Calculated properties

When the reactant complex of the gas-phase reaction Al(CH3CH(CH3)O)(CH3)2 + SiCl(OSiH3)3 → Al(CH3CH(CH3)O)(CH3)Cl + Si(CH3)(OSiH3)3 (singlet; second reactant: a molecular model of a chloride; surface modeled: silica) is calculated with ωB97X-D3(BJ), the d(Si–C) for the bond formed by the reaction is 3.88 Å and the silicon-carbon bond order from Mayer analysis for the bond that the reaction forms is 0.00.